pristine W(110), tricarbonyl(trimethylenemethane)ruthenium adsorbed on a full inhibitor layer of aniline (bound by aniline → C6H6N* + ½ H2; 2.0 per nm²), less one molecule per cell,, 1.48 nm² periodic slab, gas held at 10 Pa | transition-state theory on r2SCAN+rVV10 (remark: not checked against measurements; the adsorbed molecule has taken so much charge that it has all but reacted; with estimated vibrations) | log10 θeq of the intact molecule at 250 °C, neglecting reactions 0.0
methylated amorphous SiO2 (a model of SiOCH), with 2.8 Si-CH3 and 1.4 OH per nm², Co(CO)3(NO) adsorbed, 1.45 nm² cell, gas at 10 Pa | transition-state theory on r2SCAN+rVV10 (remark: not checked against measurements; one patch of a glass that a learned potential made; the slab may have a lower form) | log10 θeq of the intact molecule at 250 °C, neglecting reactions -8.8
cobalt disilicide in Fm-3m, randomly distributed substitutional Si on Co sites, 5.8 defects per 100 lattice sites, i.e. 17% of the Co sublattice, static lattice, directionally averaged | LDA + Kubo-Greenwood on PBEsol geometries (remark: not checked against measurements) | electrical resistivity in the T → 0 limit 64.7 micro-ohm cm | residual resistivity per unit defect concentration 11 μΩ cm per % of sites
amorphous In-Ga-O with In:Ga = 2:1, In atom (bonded to 6 O at 2.12 to 2.24 Å), melt-quench model no. 2, without defects | r2SCAN meta-GGA (remark: such values missed their lab check, which had only other elements; a learned potential made the glass; the sign means little, as η is near 1) | ¹¹⁵In NMR quadrupolar coupling parameter C_Q 136 MHz | asymmetry parameter η of the electric field gradient tensor 0.95
solid Zr(C14H18Si2)(NEt2)2 (C14H18Si2 has SMILES C[Si]1(C)c2ccc[c-]2[Si](C)(C)c2ccc[c-]21), molecular solid, space group: P21/c, formula units per primitive cell: 4 | r2SCAN-D4//rev-vdW-DF2 (remark: the same calculation in rev-vdW-DF2 missed its lab check on differences between like compounds) | electronic sublimation energy (no vibrational corrections) 125.3 kJ/mol | heat of sublimation at 298 K (approximated as static energy − 2RT) 120.3 kJ/mol | D4 term of the sublimation energy excluding zero-point and thermal effects 91.7 kJ/mol
tantalum nitride in P-6m2, Ni dissolved, chemical-potential range limited by precipitation of the pure elements or by vacancies forming spontaneously, without other compounds as competing phases | r2SCAN meta-GGA (remark: this method missed its lab check; this route is in doubt) | Q (V_Ta mechanism, equilibrium, Ta-rich, from the most stable site) 5.98 eV | equilibrium activation energy for diffusion by the Ta vacancy mechanism, relative to its most stable site (N-rich limit) 3.33 eV
asymmetric 41.0° grain boundary (1 -11 7)/(3 -3 1) (Σ57) in fcc Rh | r2SCAN meta-GGA | distance from the center of the largest interstitial hole to the nearest nucleus 2.12 angstrom
c-indium oxide, Ga atom occupying an In lattice site, In site type: 6 × O at mean 2.18 Å, spin polarization 1 μB at q = +1 and 0 μB at q = 0 | HSE06 hybrid DFT (remark: the host itself traps this carrier about as well) | (1+/0) level relative to the valence band maximum 0.24 eV | (1+/0) level's depth below the conduction band minimum 2.36 eV